formula	symmetry	system	theory	remark	result
Cr2PaB6	No. 71	-	r2SCAN meta-GGA	-	shear modulus of elasticity 230 GPa; Young's modulus 538 GPa
TiZr2N2	No. 12	interstitial Ne	r2SCAN meta-GGA	-	binding energy (BE) of one additional Ne atom -4.41 eV; lattice volume expansion due to a single neon interstitial 10.1 Å³; Δμ_tot of the cell upon incorporation of a single Ne atom 0.00 Bohr magnetons
Er3As2Te	No. 164	-	r²SCAN+rVV10	-	volume per atom 24.9 Å3/atom
MgTl2SiSe4	No. 121	-	r²SCAN+rVV10	-	formation enthalpy -0.78 eV atom⁻¹
rock salt CaTe (100) surface	No. 225	-	r2SCAN meta-GGA	-	ionization energy 4.85 eV
AlBiSe3	No. 36	-	G₀W₀@r²SCAN (with r²SCAN's spin-orbit coupling added)	-	theoretical min. direct gap (G0W0, incl. SOC) 2.12 eV; theoretical Eg,dir − Eg (G0W0+SOC) 0.20 eV
GaZn3Ca (110) surface	No. 107	-	r2SCAN meta-GGA	-	electron work function 3.91 eV
SrGe2	P-3m1	-	rev-vdW-DF2	-	net magnetic moment μ 0.00 μB/atom
VSiO3	No. 15	neutral O vacancy, O-rich limit	r2SCAN meta-GGA	-	ΔEf 5.56 eV
Zr63Ca	No. 229	-	r2SCAN meta-GGA	the magnetic order is undecided	site magnetic moment (max.) 0.28 Bohr magnetons; μ_0M_s 0.02 T; magnitude of the spin polarisation P at the Fermi energy 11 %
InBi3Te6 (40-1) surface	No. 8	-	r²SCAN+rVV10	-	γ_surf 0.36 J/m²
NbScB3 (131) surface	No. 63	-	r2SCAN meta-GGA	-	electron work function 3.98 eV